r2SCAN+rVV10 predicts that Sr3SnI2 in C2/c has a lattice thermal conductivity along a at 300 K by the Boltzmann equation in r2SCAN of 0.78 W/(m K), a lattice thermal conductivity along b at 300 K by the Boltzmann equation in r2SCAN of 0.95 W/(m K), a lattice thermal conductivity along c at 300 K by the Boltzmann equation in r2SCAN of 0.94 W/(m K), a free path beyond which half of the heat is carried at 300 K by the Boltzmann equation in r2SCAN of 13.8 nm, a mean lattice thermal conductivity with one isotope of each element at 300 K by the Boltzmann equation in r2SCAN of 0.93 W/(m K) and a share of the heat-carrying phonons' scattering that is by four-phonon collisions at 300 K by the Boltzmann equation in r2SCAN of 21.6 %.
r2SCAN gives hafnium titanate in P-1 a lattice thermal conductivity along a at 300 K by the Boltzmann equation in r2SCAN of 5.72 W/(m K), a lattice thermal conductivity along b at 300 K by the Boltzmann equation in r2SCAN of 6.01 W/(m K), a lattice thermal conductivity along c at 300 K by the Boltzmann equation in r2SCAN of 4.34 W/(m K), a free path beyond which half of the heat is carried at 300 K by the Boltzmann equation in r2SCAN of 25.0 nm, a mean lattice thermal conductivity with one isotope of each element at 300 K by the Boltzmann equation in r2SCAN of 5.40 W/(m K) and a share of the heat-carrying phonons' scattering that is by four-phonon collisions at 300 K by the Boltzmann equation in r2SCAN of 4.3 %.
r2SCAN+rVV10 gives CdSb<sub>2</sub> in P2<sub>1</sub>/c a lattice thermal conductivity along a at 300 K by the Boltzmann equation in r2SCAN of 2.50 W/(m K), a lattice thermal conductivity along b at 300 K by the Boltzmann equation in r2SCAN of 2.22 W/(m K), a lattice thermal conductivity along c at 300 K by the Boltzmann equation in r2SCAN of 3.21 W/(m K), a free path beyond which half of the heat is carried at 300 K by the Boltzmann equation in r2SCAN of 126.0 nm, a mean lattice thermal conductivity with one isotope of each element at 300 K by the Boltzmann equation in r2SCAN of 2.64 W/(m K) and a share of the heat-carrying phonons' scattering that is by four-phonon collisions at 300 K by the Boltzmann equation in r2SCAN of 17.3 %.
r2SCAN+rVV10 gives Cu2ZnSnTe2Se2 in C2 (remark: without scattering by electrons) a lattice thermal conductivity along a at 300 K by the Boltzmann equation in r2SCAN of 6.80 W/(m K), a lattice thermal conductivity along b at 300 K by the Boltzmann equation in r2SCAN of 7.09 W/(m K), a lattice thermal conductivity along c at 300 K by the Boltzmann equation in r2SCAN of 7.21 W/(m K), a mean lattice thermal conductivity with one isotope of each element at 300 K by the Boltzmann equation in r2SCAN of 7.05 W/(m K) and a lattice thermal conductivity in its best direction at 300 K by the Boltzmann equation in r2SCAN of 7.25 W/(m K).
r2SCAN predicts that SnBaGeSbAs in R3m has a lattice thermal conductivity along a at 300 K by the Boltzmann equation in r2SCAN of 2.60 W/(m K), a lattice thermal conductivity along b at 300 K by the Boltzmann equation in r2SCAN of 2.60 W/(m K), a lattice thermal conductivity along c at 300 K by the Boltzmann equation in r2SCAN of 1.19 W/(m K), a free path beyond which half of the heat is carried at 300 K by the Boltzmann equation in r2SCAN of 17.2 nm, a mean lattice thermal conductivity with one isotope of each element at 300 K by the Boltzmann equation in r2SCAN of 2.15 W/(m K) and a share of the heat-carrying phonons' scattering that is by four-phonon collisions at 300 K by the Boltzmann equation in r2SCAN of 11.2 %.
r2SCAN predicts that FeCa<sub>6</sub>N<sub>5</sub> in R3c (remark: without scattering by electrons or spins; metallic, and in good metals electrons carry most of the heat; the lattice part leaves out scattering by electrons, so may be too high) has a lattice thermal conductivity along a at 300 K by the Boltzmann equation in r2SCAN of 1.57 W/(m K), a lattice thermal conductivity along b at 300 K by the Boltzmann equation in r2SCAN of 1.57 W/(m K), a lattice thermal conductivity along c at 300 K by the Boltzmann equation in r2SCAN of 1.61 W/(m K), a mean lattice thermal conductivity with one isotope of each element at 300 K by the Boltzmann equation in r2SCAN of 1.59 W/(m K) and a lattice thermal conductivity in its best direction at 300 K by the Boltzmann equation in r2SCAN of 1.61 W/(m K).
r2SCAN gives Al<sub>4</sub>Co<sub>2</sub>O<sub>9</sub> in P-3 a lattice thermal conductivity along a at 300 K by the Boltzmann equation in r2SCAN of 32.53 W/(m K), a lattice thermal conductivity along b at 300 K by the Boltzmann equation in r2SCAN of 32.53 W/(m K), a lattice thermal conductivity along c at 300 K by the Boltzmann equation in r2SCAN of 31.65 W/(m K), a free path beyond which half of the heat is carried at 300 K by the Boltzmann equation in r2SCAN of 86.5 nm, a mean lattice thermal conductivity with one isotope of each element at 300 K by the Boltzmann equation in r2SCAN of 32.26 W/(m K) and a share of the heat-carrying phonons' scattering that is by four-phonon collisions at 300 K by the Boltzmann equation in r2SCAN of 2.0 %.
r2SCAN gives Ag2Be6GaAlO10 in P-3m1 a lattice thermal conductivity along a at 300 K by the Boltzmann equation in r2SCAN of 70.34 W/(m K), a lattice thermal conductivity along b at 300 K by the Boltzmann equation in r2SCAN of 70.34 W/(m K), a lattice thermal conductivity along c at 300 K by the Boltzmann equation in r2SCAN of 18.00 W/(m K), a free path beyond which half of the heat is carried at 300 K by the Boltzmann equation in r2SCAN of 36.0 nm, a mean lattice thermal conductivity with one isotope of each element at 300 K by the Boltzmann equation in r2SCAN of 54.68 W/(m K) and a share of the heat-carrying phonons' scattering that is by four-phonon collisions at 300 K by the Boltzmann equation in r2SCAN of 4.9 %.
r2SCAN predicts that Ga<sub>3</sub>NaN<sub>3</sub>H in R3m has a lattice thermal conductivity along a at 300 K by the Boltzmann equation in r2SCAN of 47.33 W/(m K), a lattice thermal conductivity along b at 300 K by the Boltzmann equation in r2SCAN of 47.33 W/(m K), a lattice thermal conductivity along c at 300 K by the Boltzmann equation in r2SCAN of 6.41 W/(m K), a free path beyond which half of the heat is carried at 300 K by the Boltzmann equation in r2SCAN of 50.5 nm, a mean lattice thermal conductivity with one isotope of each element at 300 K by the Boltzmann equation in r2SCAN of 36.23 W/(m K) and a share of the heat-carrying phonons' scattering that is by four-phonon collisions at 300 K by the Boltzmann equation in r2SCAN of 9.4 %.
r2SCAN predicts that SrNb2O4 in Pbcm has a lattice thermal conductivity along a at 300 K by the Boltzmann equation in r2SCAN of 28.88 W/(m K), a lattice thermal conductivity along b at 300 K by the Boltzmann equation in r2SCAN of 8.73 W/(m K), a lattice thermal conductivity along c at 300 K by the Boltzmann equation in r2SCAN of 25.36 W/(m K), a free path beyond which half of the heat is carried at 300 K by the Boltzmann equation in r2SCAN of 34.7 nm, a mean lattice thermal conductivity with one isotope of each element at 300 K by the Boltzmann equation in r2SCAN of 21.36 W/(m K) and a share of the heat-carrying phonons' scattering that is by four-phonon collisions at 300 K by the Boltzmann equation in r2SCAN of 2.8 %.
r2SCAN gives Al<sub>4</sub>Ga<sub>2</sub>O<sub>9</sub> in P-3c1 a lattice thermal conductivity along a at 300 K by the Boltzmann equation in r2SCAN of 14.58 W/(m K), a lattice thermal conductivity along b at 300 K by the Boltzmann equation in r2SCAN of 14.58 W/(m K), a lattice thermal conductivity along c at 300 K by the Boltzmann equation in r2SCAN of 17.52 W/(m K), a free path beyond which half of the heat is carried at 300 K by the Boltzmann equation in r2SCAN of 81.3 nm, a mean lattice thermal conductivity with one isotope of each element at 300 K by the Boltzmann equation in r2SCAN of 15.76 W/(m K) and a share of the heat-carrying phonons' scattering that is by four-phonon collisions at 300 K by the Boltzmann equation in r2SCAN of 3.3 %.
r2SCAN gives platinum(II) sulfide in P4<sub>2</sub>/mmc a lattice thermal conductivity along a at 300 K by the Boltzmann equation in r2SCAN of 75.92 W/(m K), a lattice thermal conductivity along b at 300 K by the Boltzmann equation in r2SCAN of 75.92 W/(m K), a lattice thermal conductivity along c at 300 K by the Boltzmann equation in r2SCAN of 73.60 W/(m K), a free path beyond which half of the heat is carried at 300 K by the Boltzmann equation in r2SCAN of 189.4 nm, a mean lattice thermal conductivity with one isotope of each element at 300 K by the Boltzmann equation in r2SCAN of 78.88 W/(m K) and a share of the heat-carrying phonons' scattering that is by four-phonon collisions at 300 K by the Boltzmann equation in r2SCAN of 9.1 %.
r2SCAN+rVV10 predicts that DySi3O in P21/m has a lattice thermal conductivity along a at 300 K by the Boltzmann equation in r2SCAN of 10.76 W/(m K), a lattice thermal conductivity along b at 300 K by the Boltzmann equation in r2SCAN of 18.92 W/(m K), a lattice thermal conductivity along c at 300 K by the Boltzmann equation in r2SCAN of 2.46 W/(m K), a free path beyond which half of the heat is carried at 300 K by the Boltzmann equation in r2SCAN of 41.9 nm, a mean lattice thermal conductivity with one isotope of each element at 300 K by the Boltzmann equation in r2SCAN of 10.82 W/(m K) and a share of the heat-carrying phonons' scattering that is by four-phonon collisions at 300 K by the Boltzmann equation in r2SCAN of 5.6 %.
r2SCAN gives Sr<sub>3</sub>CoC<sub>3</sub>N<sub>3</sub> in P6<sub>3</sub>/m a lattice thermal conductivity along a at 300 K by the Boltzmann equation in r2SCAN of 1.73 W/(m K), a lattice thermal conductivity along b at 300 K by the Boltzmann equation in r2SCAN of 1.73 W/(m K), a lattice thermal conductivity along c at 300 K by the Boltzmann equation in r2SCAN of 3.30 W/(m K), a free path beyond which half of the heat is carried at 300 K by the Boltzmann equation in r2SCAN of 24.3 nm, a mean lattice thermal conductivity with one isotope of each element at 300 K by the Boltzmann equation in r2SCAN of 2.26 W/(m K) and a share of the heat-carrying phonons' scattering that is by four-phonon collisions at 300 K by the Boltzmann equation in r2SCAN of 30.7 %.
r2SCAN+rVV10 predicts that magnesium hydroxybromide in P6<sub>3</sub>mc has a lattice thermal conductivity along a at 300 K by the Boltzmann equation in r2SCAN of 6.68 W/(m K), a lattice thermal conductivity along b at 300 K by the Boltzmann equation in r2SCAN of 6.68 W/(m K), a lattice thermal conductivity along c at 300 K by the Boltzmann equation in r2SCAN of 2.67 W/(m K), a free path beyond which half of the heat is carried at 300 K by the Boltzmann equation in r2SCAN of 16.6 nm, a mean lattice thermal conductivity with one isotope of each element at 300 K by the Boltzmann equation in r2SCAN of 5.39 W/(m K) and a share of the heat-carrying phonons' scattering that is by four-phonon collisions at 300 K by the Boltzmann equation in r2SCAN of 9.0 %.
r2SCAN gives monoclinic gallium(III) sulfide in Cc a lattice thermal conductivity along a at 300 K by the Boltzmann equation in r2SCAN of 7.93 W/(m K), a lattice thermal conductivity along b at 300 K by the Boltzmann equation in r2SCAN of 6.29 W/(m K), a lattice thermal conductivity along c at 300 K by the Boltzmann equation in r2SCAN of 10.66 W/(m K), a free path beyond which half of the heat is carried at 300 K by the Boltzmann equation in r2SCAN of 100.2 nm, a mean lattice thermal conductivity with one isotope of each element at 300 K by the Boltzmann equation in r2SCAN of 7.99 W/(m K) and a share of the heat-carrying phonons' scattering that is by four-phonon collisions at 300 K by the Boltzmann equation in r2SCAN of 11.3 %.